Calculated properties

TiRh6Ga (space group P4/mmm, #123) was studied in r2SCAN, where its density of states within about 0.2 eV of the Fermi level equals 0.770 states/eV per atom.
ScAu6Bi (space group P4/mmm, #123) (with the lattice vectors of ScPd6Bi) was studied in PBEsol, where its density of states within about 0.2 eV of the Fermi level equals 0.514 states/eV per atom.